Simulation summary

| crystal | symmetry | case | functional | result |
|---|---|---|---|---|
| monoclinic AuNiS2 | C2/c | - | PET-OMat-S (machine-learned potential) | enthalpy of formation -0.21 eV per atom |
| tetragonal ZrMn2Pd9 | P4/mmm | uniaxially strained by -1.2% along [100] | DFT (PBEsol) | volume per atom 14.7 Å3/atom |
| orthorhombic Cs3KRb2O6 | Imm2 | +2.4% biaxial (001) strain at constant perpendicular cell length | r2SCAN meta-GGA | reciprocal of the direction-averaged inverse hole effective mass 2.436 m_0; strain energy 4.190 meV atom⁻¹; mean in-plane stress σ∥ (positive = tensile) 1.315 GPa |
| tetragonal CrPt9Ag2 | P4/mmm | spin polarisation off | DFT (PBEsol) | volume per atom 14.9 Å3/atom |
| cubic CdAl7 | Fm-3m | - | MACE-MPA-0 (machine-learned potential) | enthalpy of formation 0.07 eV per atom |
| rhombohedral CuGaSi2O6 | R3 | pressurized to 10 GPa | B3PW91 | computed Eg (direct) 3.337 eV |
| TiCr2NbO8 | C222 | at 3 GPa | DFT (PBEsol) | volume per atom 11.1 Å3/atom |
| orthorhombic NiSi2P3 | Imm2 | uniaxially strained by +3% along [001] | PBEsol+DMFT | maximum PM-phase persistent d-shell moment 0.079 μB; largest equal-time local magnetic moment of any d shell 0.981 μB; quasiparticle mass enhancement 1.264 |